Simulation summary

According to LAK on r2SCAN geometries, a Zn atom (neighbours O at 1.95, 1.95 and 1.97 Å; H at 1.61 Å; nearest metal Ga at 2.89 Å; 1.61 Å from the defect) at interstitial H (charge -1; as H on metal; nearest metals Zn at 1.6 Å, Ga at 1.7 Å, Ga at 3.0 Å, Ga at 3.1 Å and Ga at 3.6 Å) in amorphous Ga-Zn oxide (Ga:Zn = 5:1) (remark: such values missed their lab check; a learned potential made the glass; usually not the lowest form at this charge) has a quadrupole coupling C_Q of ⁶⁷Zn of -14.3 MHz and a field-gradient asymmetry η of 0.80.
According to harmonic transition-state theory on RPBE//rev-vdW-DF2, the reaction CH3CH2CHC* → CH3CHCHC* + H* on Si-terminated hexagonal MoSi2(10-11) has a log10 of the forward rate constant in s⁻¹ (200 °C) of -1.6, a log10 of the forward rate constant in s⁻¹ (300 °C) of 0.9, a log10 of the forward rate constant in s⁻¹ (400 °C) of 2.7 and a log10 of the backward rate constant in s⁻¹ (300 °C, per site at unit coverages) of 3.7.
At the DFT-r2SCAN level, a Si dangling bond (backed by three Si, a centre of the Pb family) with added SH near the interface of SiO2/Si0.75Ge0.25(110) strained to Si (depth in Si0.75Ge0.25 = 0.8 Å, relative to interface 2) (remark: one site in one model; this method missed its lab check) shows a S-H bond length (charge state 0) of 1.331 Å, a harmonic S-H stretch wavenumber (charge state 0) of 2761 cm-1, an anharmonic S-H stretch wavenumber (charge state 0) of 2665 cm-1, a harmonic S-D stretch wavenumber (charge state 0) of 1983 cm-1 and an anharmonic S-D stretch wavenumber (charge state 0) of 1933 cm-1.
According to optB88-vdW//rev-vdW-DF2, scission of SiH3CH3* into CH3* and SiH3* on Si-terminated WSi2 (112) in its tetragonal form, precovered with 4.0 N(CH3)2 per nm² (in-plane cell area 1.24 nm²) (remark: not checked against measurements) has a reaction energy (each species adsorbed separately) of -0.44 eV.
According to rev-vdW-DF2, SiH3SiHSiH3/C54-TiSi2(111) (Si termination, N(CH3)2 precoverage 3.7 nm⁻²) (in-plane cell area 1.36 nm²) (remark: the surface itself rearranges; the layer rearranges into a higher form than its reference, and a lower one may exist) has a net Bader charge on the adsorbate of -0.39 e, a work function change on adsorption of 0.63 eV and a highest harmonic wavenumber of the adsorbate of 2147 cm-1.
According to RPBE//r2SCAN+rVV10, the removal of one surface atom as LaBr3(g) on hexagonal La2O3(0001) + 7.5 HBr/nm² (adsorbed on the bare surface) (surface area of 1.20 nm² per cell) (remark: not checked against measurements; a rebuilt layer, which a real surface needn't reach; an upper bound) has a removal energy (at the easiest site found, with any ligands taken from the surface) of 3.83 eV.
According to HSE06+D3(BJ)//r2SCAN+rVV10, Re_4 cluster on 1L-WS2 (lowest-energy structure found, unreacted with the surface) (remark: the same calculation in r2SCAN+rVV10 missed its lab check; rests on an intact structure that is metastable against reacting with the surface) has a binding energy per atom against free atoms (positive if bound) of 3.73 eV and an energy to split into adsorbed clusters of 2 and 2 atoms of 4.48 eV.
According to rev-vdW-DF2, an adsorbed H atom on the Si-terminated NbSi2(10-12) surface precovered with 5.2 I atoms/nm² (in-plane cell area 1.53 nm²) has a shortest bond from adsorbate H to surface Si of 1.51 Å.
According to ωB97M-V//ωB97X-D3(BJ), gaseous Se(NiPr2) (name: (diisopropylamido)selenium) (remark: not checked against measurements) has an adiabatic ionization energy of 7.35 eV.
At the DFT-PBEsol level, the band of the Ga-O stretch of OH bonded to Ga (mixed with the torsion of OH bonded to Ga; 10 modes per cell) on GaN(0001), with OH on three in four of the top Ga atoms and H2O on the rest (1.0 nm² cell) (remark: not checked against measurements; the slab has an unscreened polarization field; another conformer than in r2SCAN+rVV10; rough, from few k-points) shows an infrared intensity (per cell, summed over both in-plane directions) of 740 km/mol.
According to transition-state theory on r2SCAN+rVV10, a lone Ti ad-atom on Al(100) (remark: this method missed its lab check on barriers; functionals disagree on its spin; the prefactor is assumed, and may be tenfold off) has a rate per path of exchange with a surface atom (25 °C) of 290000 s⁻¹, a rate per path of exchange with a surface atom (100 °C) of 7.9e+06 s⁻¹, a rate per path of exchange with a surface atom (250 °C) of 3.4e+08 s⁻¹ and a rate per path of exchange with a surface atom (400 °C) of 2.8e+09 s⁻¹.
According to rev-vdW-DF2, the bond-breaking step that turns adsorbed RuH2(PF3)3 into adsorbed RuH(PF3)3 plus hydrogen adatom on Al/Ru-terminated RuAl(110) (remark: this method puts whole depositions too far uphill) has a reaction energy (each species adsorbed separately) of -0.27 eV.